## CsNaCdO2 in C2/m
N12 results
remark: doubtful: it includes the strain energy of another functional's geometry
formation energy per atom: -1.06 eV per atom

## In5Mg3Ni4 in P-43m
DFT (LDA) results
formation energy per atom: -0.15 eV per atom

## La2S2Te in Immm
DFT-r2SCAN results
formation energy per atom: -2.29 eV per atom

## Co4LuYGe4 in Cmmm
DFT (LDA) results
formation energy per atom: -0.70 eV per atom

## InScSeTe2 in R-3m
DFT (LDA) results
remark: doubtful: it includes the strain energy of another functional's geometry
formation energy per atom: -0.77 eV per atom

## Cs2GeP2 in Ibam
DFT (LDA) results
formation energy per atom: -0.45 eV per atom

## PdSrO3 in C2/m
MACE-MPA-0 (machine-learned potential) results
formation energy per atom: -1.55 eV per atom

## VHf3CN2 in I4mm
DFT-PBEsol results
formation energy per atom: -1.17 eV per atom

## ordered Zn0.75Cd0.25O in P-43m
DFT-r2SCAN results
formation energy per atom: -1.51 eV per atom

## PtAgNaF6 in P312
DFT-HSE06 results
formation energy per atom: -1.77 eV per atom

## V4CN3 in P2/m
r²SCAN+SOC results
formation energy per atom: -1.04 eV per atom

## RhIrFeW in I-4m2
RPA@PBEsol results
remark: doubtful: it includes the strain energy of another functional's geometry
formation energy per atom: -0.22 eV per atom

## Bi3Cd4Na2K2As in I4mm
PET-OMat-S (machine-learned potential) results
formation energy per atom: -0.27 eV per atom

## Ru4Cu3NiP4 in P-43m
BEEF-vdW results
formation energy per atom: -0.30 eV per atom

## Ba2Ag2Se3 in C2/m
r²SCAN+D3(BJ)-ATM results
remark: doubtful: it includes the strain energy of another functional's geometry
formation energy per atom: -1.41 eV per atom

## lead metatantalate in P4/mmm
DFT-r2SCAN results
formation energy per atom: -2.73 eV per atom